{"formula": "F-adsorbed Mo(110) (θ = 28.6 F/nm², initially adsorbate-free surface)", "case": "surface unit cell of 0.84 nm²", "xc": "r2SCAN+rVV10", "remark": "a rebuilt layer, which a real surface needn't reach; from a provisional projection", "bond-averaged F-Mo ICOHP for added F atoms with Mo coordination number 2 [eV]": -3.13, "mean F-Mo bond order (ICOBI) for added F bonded to 2 Mo": 0.35}
{"formula": "NH2NH* dissociation to NHNH* + H* at the (111) surface of nickel", "xc": "rev-vdW-DF2", "remark": "this method missed its lab check", "barrier height from the adsorbed reactant to the transition state [eV]": 1.26}
{"formula": "isolated neutral B–B diatomic system", "case": "head-on impact, CM-frame energies, lowest electronic state obtained", "xc": "scalar-relativistic PBE0", "remark": "not checked against measurements", "minimum interatomic separation R_min in a collision at 1 eV [Å]": 1.144, "minimum interatomic separation R_min in a collision at 3 eV [Å]": 1.088, "minimum interatomic separation R_min in a collision at 10 eV [Å]": 0.956, "minimum interatomic separation R_min in a collision at 30 eV [Å]": 0.730, "minimum interatomic separation R_min in a collision at 100 eV [Å]": 0.4661, "minimum interatomic separation R_min in a collision at 300 eV [Å]": 0.2988}
{"formula": "N2O adsorbate on Si(111) with a complete Si–CH3 termination layer", "case": "coverage 0.87 per nm², reacted: CH3N2O (with CH3 from the surface, on Si)", "xc": "r2SCAN+rVV10", "remark": "not checked against measurements; other products may be lower", "reactive adsorption energy from the gas (negative if exothermic) [eV]": -0.43}
{"formula": "Si substituting for W at the coincidence interface of tetragonal WSi2(110) with Si-terminated 3C-SiC(111)", "case": "4:9 surface-cell coincidence at 0.2° rotation, SiC strained by -1.7% and -2.5%, one antisite atom per 0.71 nm²", "xc": "DFT (PBEsol)", "remark": "the same calculation in r2SCAN missed its lab check; an idealized interface, with no sites tried inside the SiC", "Rice–Wang ΔW_sep per antisite atom, antisite on the WSi2 fracture surface (negative = embrittling) [eV]": -1.75}
{"formula": "hydroxylated α-cristobalite SiO2(101) (4.9 single silanols/nm²)", "case": "reaction BuSH → SBu* + H* (by S-H scission, opening one of the surface's Si-O bonds; BuSH = butanethiol), 1.63 nm² surface unit cell", "xc": "ωB97M-V//r2SCAN+rVV10", "remark": "not checked against measurements", "reaction energy from the separated reactants to the adsorbed products [eV]": 1.01}
{"formula": "first transition state in the aqueous cleavage of the Si-N bond of Si(NHSiH3)F2-NHSiH3 (a cluster model of silicon nitride) by water", "case": "3 further explicit waters, in pure water, associative path; at this point: Si-O forms", "xc": "ωB97M-V/SMD//B3LYP-D4", "Si–N(leaving group) Wiberg bond index": 0.80, "IAO partial charge of the central Si [e]": 1.91, "IAO charge q(N) of the leaving atom [e]": -1.20, "Wiberg bond order (WBO) of the forming silicon–oxygen bond": 0.16}
{"formula": "Rh(CH2CHCH2)(CO) on Al/Rh-terminated RhAl(110)", "xc": "optB88-vdW//rev-vdW-DF2", "remark": "the same calculation in rev-vdW-DF2 missed its lab check", "ΔEf [Rh(s), CH4(g), H2O(g), H2(g) reference] [eV]": 3.31}